Simulation summary

Calculations on a (0 1 0) slab of Hf5C4N in Immm (6.9 Å thick film) with optPBE-vdW (remark: doubtful: it includes the strain energy of another functional's geometry) yield a specific surface energy of 1.9 J m⁻². Calculations on the (100) surface of V10Mo in C2/m (10.6 Å film) with r2SCAN-L (remark: doubtful: it includes the strain energy of another functional's geometry) yield a specific surface energy of 2.8 J m⁻². With PET-OMat-S (machine-learned potential), we obtain for a (11-20) slab of AlAgCo2 in P3m1 (4.0 Å thick film) a specific surface energy of 1.4 J m⁻². With SG4, we obtain for a (10-10) slab of GaNiHf in P-62m (5.9 Å thick film) (remark: doubtful: it includes the strain energy of another functional's geometry) a specific surface energy of 2.6 J m⁻². With r2SCAN+SOC, we obtain for a (1 0 0) slab of IrSrBN in P4/nmm (5.6 Å thick film) (remark: doubtful: it includes the strain energy of another functional's geometry) a specific surface energy of 1.7 J m⁻². Calculations on a (1 0 0) slab of GaNiTa in I4mm (11.4 Å thick film) with r2SCAN-L (remark: doubtful: it includes the strain energy of another functional's geometry) yield a specific surface energy of 2.4 J m⁻². Calculations on the (100) surface of TlSe-type InGaTe2 in I4/mcm (4.1 Å film) with DFT-PBEsol yield a specific surface energy of 0.3 J m⁻². With DFT-r2SCAN, we obtain for the (11-20) surface of BaLaAu2Sn2 in P-3m1 (4.8 Å film) a specific surface energy of 0.8 J m⁻². With DFT (LDA), we obtain for a (1 0 0) slab of MnBaPF in P4/nmm (5.9 Å thick film) (remark: doubtful: it includes the strain energy of another functional's geometry) a specific surface energy of 0.6 J m⁻². With DFT (LDA), we obtain for a (11-20) slab of ScLuO2 in R-3m (5.2 Å thick film) (remark: doubtful: it includes the strain energy of another functional's geometry) a specific surface energy of 1.4 J m⁻². Calculations on a (11-20) slab of CdCaPH in P63mc (6.3 Å thick film) with HISS (remark: doubtful: it includes the strain energy of another functional's geometry) yield a specific surface energy of 0.8 J m⁻². With DFT-HSE06, we obtain for a (1 1 0) slab of PtSr2H6 in Cmce (10.2 Å thick film) a specific surface energy of 0.6 J m⁻².